DFT results

Co2N (Pnnm) by DFT (LDA) → ΔHf -0.40 eV per atom
AsBaCu (P6₃/mmc) by DFT-HSE06 (remark: doubtful: it includes the strain energy of another functional's geometry) → ΔHf -0.92 eV per atom
Cu₂MoRu₄W (Amm2) by DFT-r2SCAN → ΔHf 0.09 eV per atom
AlAsNi₅ (P4/mmm) by SevenNet-l3i5 (machine-learned potential) → ΔHf -0.37 eV per atom